First-principles data

Task: estimate the r2SCAN ΔSCF on r2SCAN+rVV10 geometries result for a surface W atom (bonded to H and 10 W; level with the adsorbate-free surface's top heavy atom; one of 2 alike) beside the adsorbed product of the step BH3 → BH2* + H* on bare W(110) (coverage 0.88 per nm²) (remark: its lab check passed, but had no case like this; the product may have lower forms).
Answer: binding energy of the W 4f7/2 photoemission line (zero at the Fermi level, calibrated using one measured line) 31.19 eV, W 4f7/2 core-level shift with respect to the substrate line -0.20 eV, initial-state term of ΔE_B(W 4f7/2) relative to the substrate line -0.08 eV and final-state component of the W 4f7/2 CLS (referenced to the substrate line) -0.12 eV